Calculated properties

| Crystal | Symmetry | Theory | Formation energy [eV atom⁻¹] |
|---|---|---|---|
| Cs2Sb3Te6 | C2/m | r2SCAN+rVV10 | -0.46 |
| InNi2Er2 | Cmmm | r2SCAN | -0.58 |
| Sr2MoO5 | P1 | r2SCAN+U | -2.71 |
| AlZr3N2 | P63/mmc | r2SCAN+rVV10 | -1.47 |
| Ga7PdAg8O16 | C2/m | r2SCAN | -1.29 |
| HgMnAl4Se8 | P-4 | r2SCAN | -0.92 |
| HfCuCsTe3 | Cmcm | r2SCAN+rVV10 | -0.93 |
| Cs2Pt3Se4 | Fmmm | r2SCAN | -0.84 |
| Bi8Pd3Ce4 | P-4m2 | r2SCAN+rVV10 | -0.75 |
| CrKO2 | P6_3/mmc | r2SCAN+U | -2.14 |
| NbTi5Mg4O16 | P1 | r2SCAN | -3.14 |
| Y4CuTe3 | Cmmm | r2SCAN+rVV10 | -1.22 |
| Bi24ReTe23Se24 | P1 | r2SCAN+rVV10 | -0.23 |
| AgMg11Ba | C2/m | r2SCAN | -0.07 |
| Ga3CoEr2 | P6_3/mmc | r2SCAN | -0.64 |
| BeHg3Se4 | I-42m | r2SCAN | -0.40 |